Computed values

Calculations on an O atom (neighbours Ga at 1.92 Å (which has 5 O), In at 2.13 Å (6 O), In at 2.20 Å (5 O); 3.28 Å from the defect) at an O vacancy holding one H (charge -1; as H on metal; the missing O was bonded to 2 In and 2 Ga; nearest metals In at 1.8 Å, Ga at 2.0 Å, In at 2.1 Å, Ga at 2.5 Å and Ga at 3.7 Å) in amorphous ternary oxide containing indium and gallium in a mole ratio of 1 to 2 with r2SCAN ΔSCF (remark: not checked against measurements; a learned potential made the glass; metals trap two of the electrons, and in HSE06 such forms are almost never as stable as charge +1; without the cell's charged background, about 0.2 eV higher per unit of positive charge) yield an O 1s binding energy relative to the average for oxygen in the defect-free film of -1.01 eV. With PBEsol ΔSCF on HSE06 geometries, we obtain for an O atom (bonded to 1 Ga at 1.81 Å, 1 In at 2.06 Å and 1 Zn at 2.08 Å; 4.4 Å from the defect's centre; 4.9 Å into the amorphous InGaZnO4 from the interface) at a Ga vacancy with added 2 H (charge +1; 2.0 Å into the amorphous InGaZnO4 from the interface) in a stack of amorphous Al2O3 film on amorphous InGaZnO4 (remark: atoms' shifts narrowly missed their lab check; one small model of the interface; includes a wider rearrangement of the stack) a ΔBE (O 1s, same atom, with defect minus without) of 0.18 eV, an initial-state O 1s binding energy shift relative to the same atom in the defect-free structure of 0.08 eV and a screening part of the defect-induced O 1s core-level shift (same atom, with vs. without the defect) of 0.10 eV. With PBEsol ΔSCF on r2SCAN geometries, we obtain for a zirconium atom occupying an yttrium lattice site complexed with a fluorine atom occupying an oxygen lattice site in C-type yttrium(III) oxide (charge 0, on the Y site with 6 O at 2.25 to 2.33 Å, atom: O with 1 Zr at 2.07 Å and 3 Y at 2.28 to 2.35 Å, 2.1 Å from the defect) (remark: such values missed their lab check) a ΔBE(O 1s) vs. defect-free bulk of 0.30 eV. Calculations on an O atom (of a hydroxyl; neighbours Zn at 2.09 Å (which has 4 O), In at 2.13 Å (5 O), Zn at 2.22 Å (5 O); H at 1.041 Å; 1.04 Å from the defect) at interstitial H (charge -1; as a hydroxyl; nearest metals Zn at 2.4 Å, Ga at 2.5 Å, In at 2.6 Å, Zn at 2.7 Å and Zn at 2.7 Å) in a-InGaZnO (In:Ga:Zn = 1:4:1) with LAK ΔSCF on r2SCAN geometries (remark: a learned potential made the glass; it may ionize in a larger cell; metals trap two of the electrons, and in HSE06 such forms are almost never as stable as charge +1; without the cell's charged background, about 0.2 eV higher per unit of positive charge) yield an O 1s binding energy relative to the average for oxygen in the defect-free film of -0.23 eV.